Y5Pd4In (P4/mmm), (101) surface, 6.9 Å film | PET-OMAD-S (machine-learned potential) | surface energy γ: 1.33 J/m2